First-principles data

With DFT-HSE06, we obtain for PdIn2SnBi (P3m1) a formation enthalpy of -0.16 eV atom⁻¹.

Calculations on hexagonal gallium(II) selenide (P6$_3$/mmc, hexagonal) with DFT (LDA) yield a formation enthalpy of -0.33 eV atom⁻¹. Measurements on GaSe (phase not stated) find a formation enthalpy of -0.8354 eV/atom.

Calculations on ZnTi3B4 (Pmmm, no. 47) with DFT-r2SCAN yield a formation enthalpy of -0.90 eV atom⁻¹.

With DFT (LDA), we obtain for hexagonal IrZnIn$_2$ (P6$_3$/mmc, hexagonal) (remark: doubtful: it includes the strain energy of another functional's geometry) a formation enthalpy of -0.16 eV atom⁻¹.

With r2SCAN+D3(BJ), we obtain for monoclinic CaMg$_2$Al$_2$N$_4$ (Cm, monoclinic) (remark: doubtful: it includes the strain energy of another functional's geometry) a formation enthalpy of -1.33 eV atom⁻¹.

Calculations on tetragonal Cu$_2$TlAlS$_4$ (I-42m, tetragonal) with r2SCAN+rVV10 yield a formation enthalpy of -0.69 eV atom⁻¹.

With PET-MAD-S 1.6 (machine-learned potential), we obtain for orthorhombic MgLi$_2$SiSe$_4$ (Pmn2$_1$, orthorhombic) a formation enthalpy of -1.14 eV atom⁻¹.

Calculations on trigonal Ga$_6$As$_5$Sb (P3m1, trigonal) with DFT-r2SCAN yield a formation enthalpy of -0.38 eV atom⁻¹.

With DFT-HSE06, we obtain for rhombohedral Al$_2$C$_3$N$_6$ (R-3c, rhombohedral) a formation enthalpy of -0.44 eV atom⁻¹.

With DFT-r2SCAN, we obtain for monoclinic BaAlGaO$_4$ (Cc, monoclinic) a formation enthalpy of -2.88 eV atom⁻¹.

With DFT-HSE06, we obtain for Hf2Al (P63/mmc) a formation enthalpy of -0.29 eV atom⁻¹.

Calculations on orthorhombic ZrTi$_3$N$_2$ (Amm2, orthorhombic) with optB86b-vdW yield a formation enthalpy of -1.42 eV atom⁻¹.